Calculated properties

Formula & Symmetry & Method & Result \\
\hline
HfFeSi & Pnma, no. 62 & DFT (r2SCAN) & mean atomic volume 14.9 Å³ per atom \\
Pu₄ZrO₁₀ & R3̄m, no. 166 & DFT (r2SCAN) & n-type DOS effective mass 5.0 m_e; electron effective density of states (Nc) at 300 K 2.8e+20 cm⁻³; energy separation to the next conduction band of the same spin 0.10 eV; separation between the spin-up and spin-down conduction band minima 0.18 eV; effective mass of holes 8.9 m_e; hole DOS mass m_dh 3.7 m_e \\